Computed values

crystal; space group; system; functional; remark; result
B2 HgLi; -; r2SCAN-relaxed structure; PBEsol; -; "ballistic conductance per unit area across the (001) plane 0.770 ×10¹⁵ S/m²; ballistic conductance per unit area across the (110) plane 0.818 ×10¹⁵ S/m²; ballistic conductance per unit area across the (111) plane 0.866 ×10¹⁵ S/m²"
amorphous 5:1:6 indium-gallium-zinc oxide; -; "O atom (bonded to 1 In, 1 Ga and 2 Zn; 3.28 Å from the defect) at interstitial H (charge -1; as H on metal; nearest metals Zn at 1.6 Å, Zn at 1.7 Å, In at 2.7 Å, In at 3.4 Å and Ga at 3.6 Å)"; r2SCAN; "not checked against measurements; a learned potential made the glass; usually not the lowest form at this charge; includes a lasting rearrangement of the glass; without the cell's charged background, about 0.2 eV higher per unit of positive charge; with the core hole its sign may differ"; "O 1s BE shift (initial state only) vs. mean O BE of the defect-free film 0.27 eV; O 1s binding energy shift in the initial-state approximation, relative to the same atom without the defect 0.12 eV"
a-InGaZnO4 obtained at a quenching rate of 270 K ps⁻¹; -; "O atom (neighbours Ga at 1.83 Å (which has 4 O), In at 2.15 Å (4 O), In at 2.22 Å (6 O), In at 2.31 Å (5 O); 2.43 Å from the defect) at an O vacancy (charge +1; the missing O was bonded to 2 In, 1 Ga and 1 Zn; nearest metals In at 1.9 Å, Zn at 2.3 Å, In at 2.8 Å, Ga at 3.3 Å and Ga at 3.4 Å)"; r2SCAN; "a learned potential made the glass; it may ionize in a larger cell; this form is never the stable one in HSE06"; "integrated s spin density within the atom's PAW sphere 0.010 electrons; α minus β p-electron population in the atom's PAW sphere 0.066 electrons"
fcc Ir(332) with a flat, clean surface; -; primitive surface cell; LAK + Boltzmann transport; the same calculation in r2SCAN missed its lab check; "diffusivity of surface scattering, 1 - p (0 if perfectly specular) 0.794; thickness-normalized surface resistivity contribution, Δρ·t per surface, thick film, current-direction average 4.93 μΩ cm nm; thickness-normalised excess resistivity Δρ·d for one surface of a thick film, current in the [1-10] direction 3.62 μΩ cm nm; thickness-normalised excess resistivity Δρ·d for one surface of a thick film, current in the [11-3] direction 6.23 μΩ cm nm; 1 - p, unrelaxed (0 for a specular surface) 0.765; Δρ·d per surface, thick-film limit, p = 0 6.21 μΩ cm nm"
wurtzite AlN; P63mc; interstitial P; DD-RSH-CAM; "a lower state may be missing; an unsure finite-size correction; this method missed its lab check"; "ε(+3/+5) − Ev 1.85 eV; Ec − ε(+3/+5) 4.55 eV"
Zn cluster with 2 atoms on Ru(0001); -; lowest total energy among the structures sampled, no cluster-surface reaction; RPBE; the same calculation in r2SCAN+rVV10 missed its lab check; "binding energy per atom relative to isolated adatoms (positive = bound) -0.02 eV; dissociation energy for loss of one atom as an isolated adatom -0.04 eV; per-atom energy with the bulk metal as zero -0.47 eV; cohesive energy per atom of the adsorbed cluster, including its bonding to the surface, vs. free atoms (positive = bound) 1.21 eV"
GaN (gallium(III) nitride); No. 216; slip by 1/2[1-10] on the (111) plane, glide set; r2SCAN; not checked against measurements; "unstable stacking-fault energy, relaxed only along the normal 6849 mJ/m²; fractional slip displacement at the energy maximum, relaxed only along the plane normal 0.5; maximum restoring stress, relaxation along the plane normal only 77.93 GPa"
the reactant complex of the gas-phase protolysis ScBr3 + HCl → ScBr2Cl + HBr; -; singlet; ωB97X-D3(BJ); -; "Sc–Br distance (bond broken in the reaction) 2.45 Å; Sc–Br Mayer BO (bond cleaved in the reaction) 1.01; H–Cl distance (bond broken in the reaction) 1.30 Å; H–Cl Mayer BO (bond cleaved in the reaction) 0.91; r_Sc–Cl (bond formed during the reaction) 2.63 Å; Sc-Cl Mayer bond order (bond formed by the reaction) 0.40"
m-hafnium dioxide; -; F_O, ground-state configuration in each charge state; DD-r2SCAN; "the supercell may bias an open shell's anisotropy; not checked against measurements"; "slope of the defect formation energy versus biaxial strain in the (001) plane (tensile positive) for charge state 0 -16 meV/%; slope of defect formation energy vs. axial tensile strain, uniaxial stress in the [100] direction, q = 0 -40 meV/%"
reaction NiCp(NO)(g) + 4 SiH2I2(g) → NiSi2(s) + CpH(g) + 2 SiI4(g) + 7/2 H2(g) + NO(g); -; -; RPBE//rev-vdW-DF2; this method missed its lab check, putting depositions too far uphill; "ΔE_rxn (electronic) 0.30 eV; ΔG_rxn (200 °C, each gas at 1 bar) -0.85 eV; ΔG_rxn (300 °C, each gas at 1 bar) -1.07 eV; ΔG_rxn (400 °C, each gas at 1 bar) -1.30 eV"
oxygen interstitial defect in a-In-Zn-O, In/Zn = 1/1; -; local structure when q = 0: peroxide unit, O–Zn/O–In = 1.96/2.13 Å for one O and 1.92/2.35 Å for the other; HSE06 (relaxed in HSE06); "a learned potential made the glass; not checked against measurements, and a related check on crystals missed; one site in one model"; ε(−2/0) − Ev 1.21 eV
ZB gallium(III) arsenide; -; V_Ga, spin magnetic moments of 1 and 0 μB in charge states -2 and -3, respectively; HSE06; such values missed their lab check; "energy of the effective phonon mode at charge -2, 1D configuration coordinate for the -2/-3 transition 11 meV; E(q = -3, Req of q = -2) − E(q = -3, Req of q = -3) 0.25 eV; Huang–Rhys factor on the q = -3 potential energy surface, starting from the q = -2 structure 18; energy of the effective phonon mode at charge -3, 1D configuration coordinate for the -2/-3 transition 14 meV; 0 K emission peak width (FWHM) for capture of a CBM electron by the -2 charge state 0.15 eV"
O_i in a-In-Ga-Zn-O (In:Ga:Zn = 3:1:1); -; at a site where it rests at charge 0 as a peroxide ion, with O bonded to Zn at 2.00 Å, In at 2.19 Å, In at 2.21 Å, and O bonded to In at 2.33 Å, In at 2.42 Å, Zn at 2.50 Å, In at 2.55 Å; HISS; "a learned potential made the glass; not checked against measurements, and a related check on crystals missed; a single hole may be bound too weakly; one site in one model"; effective U parameter (correlation energy) -0.21 eV
gas-phase reaction W(NEtMe)6 + NH3 → W(NH2)(NEtMe)5 + HNEtMe; -; -; transition-state theory on ωB97M(2)//PBE0-D3(BJ); "not checked against measurements; the barrier from the reactants' complex may be much higher"; "log10(k′/s⁻¹), with k′ the pseudo-first-order rate constant at 100 Pa co-reactant and 200 °C -28.4; log10(k′/s⁻¹), with k′ the pseudo-first-order rate constant at 100 Pa co-reactant and 300 °C -23.3; log10(k′/s⁻¹), with k′ the pseudo-first-order rate constant at 100 Pa co-reactant and 400 °C -19.6"
CH3NCH2* -> CH3NCH* + H* on RhSi(011) with the MnP structure, Si-terminated, in the b < a < c setting; -; -; harmonic transition-state theory on r2SCAN+rVV10//rev-vdW-DF2; the same calculation in rev-vdW-DF2 missed its lab check on barriers; "log10 k_fwd (s⁻¹) at 200 °C 7.2; log10 k_fwd (s⁻¹) at 300 °C 8.1; log10 k_fwd (s⁻¹) at 400 °C 8.7; 300 °C reverse rate constant per site at unit coverages, log10(k/s⁻¹) 7.2; log10 of the reactive uptake coefficient per gas-surface collision at T = 300 °C 0.0"
amorphous In-Ga-O with In:Ga = 1:2; -; "O atom (bonded to 2 In and 1 Ga; 2.54 Å from the defect) at interstitial H (charge -1; as H on metal; nearest metals In at 1.8 Å, In at 2.0 Å, Ga at 2.8 Å, In at 3.0 Å and In at 3.6 Å)"; r2SCAN; "such values missed their lab check; a learned potential made the glass; usually not the lowest form at this charge; includes a lasting rearrangement of the glass"; "electric quadrupole coupling constant C_Q of the O-17 nucleus -3.56 MHz; quadrupolar asymmetry 0.84"
α-quartz silicon dioxide; No. 154; vanadium on the silicon site, spin magnetic moments of 1 and 2 μB in charge states 0 and -1, respectively; r2SCAN; this method missed its lab check; "acceptor ionization energy (−1/0) 4.36 eV; Ec − ε(−1/0) 2.25 eV"
the aqueous equilibrium [VO(C2HO4)(OH)(H2O)2]⁺ ⇌ [VO(C2O4)(OH)(H2O)2] + H⁺; -; ligand, in any protonation state: oxalate; PBE0-D3(BJ)/SMD//B3LYP-D4 with no outer waters and a literature proton hydration energy; "the same calculation in ωB97M-V/SMD missed its lab check; the method's mean absolute error on like measurements is 4.1 log units"; acid dissociation constant (pKa) at 25 °C -10.0
Ti2N (dititanium nitride); No. 136; Al_i; PBEsol on r2SCAN geometries; not checked against measurements; heat of solution of Al from bulk aluminum 4.52 eV
amorphous Si3N4 with 4.3 NH2 and 4.3 NH per nm²; -; "reaction [C4H10O3Si]H* + RuO4 → [C4H10O3Si]ORuO2(OH)* at a full inhibitor layer of butyltrihydroxysilane (bound by Si(nBu)(OH)3 + NH2* → SiC4H11O3* + NH3; 3.4 per nm²), less one molecule per cell,, 1.16 nm² cell"; r2SCAN+rVV10; "one patch of a glass that a learned potential made; the reference layer relaxed to a lower form; the slab has a lower form"; "transition-state H–O distance (reacting atoms) 1.16 Å; transition-state C–O distance (reacting atoms) 2.66 Å; transition-state C–H distance (reacting atoms) 1.41 Å"
gaseous GaMe2(iBu); -; name: isobutyldimethylgallium; ωB97M-V//ωB97X-D3(BJ); "not checked against measurements; the ion is at best metastable"; "EA_ad -0.14 eV; vertical detachment energy of the anion 0.64 eV"
gaseous BH2Me; -; name: methylborane; r2SCAN-D4//ωB97X-D3(BJ); this method's mean absolute error is over its lab check's limit; first vertical ionization energy 11.49 eV
amorphous In-Zn-O with In:Zn = 1:2; -; "In atom (neighbours O at 2.18, 2.21, 2.24 and 2.36 Å; H at 2.04 Å; nearest metal Zn at 2.98 Å; 2.04 Å from the defect) with the most spin in its sphere at an O vacancy holding one H (charge 0; as H on metal; the missing O was bonded to 1 In and 2 Zn; nearest metals Zn at 1.8 Å, Zn at 2.0 Å, In at 2.1 Å, In at 3.2 Å and Zn at 3.3 Å)"; r2SCAN; "a learned potential made the glass; it may ionize in a larger cell; this form is never the stable one in HSE06"; "integrated s spin density within the atom's PAW sphere 0.074 electrons; α minus β p-electron population in the atom's PAW sphere 0.038 electrons; d spin density integrated over the atom's PAW sphere 0.007 electrons"
amorphous 10:1:1 indium-gallium-zinc oxide; -; "In atom (bonded to 6 O; 3.70 Å from the defect) at interstitial H (charge -1; as H on metal; nearest metals In at 1.8 Å, In at 2.1 Å, In at 2.8 Å, In at 2.8 Å and In at 2.8 Å)"; LAK on r2SCAN geometries; "such values missed their lab check, which had only other elements; a learned potential made the glass; usually not the lowest form at this charge"; ¹¹⁵In C_Q 184 MHz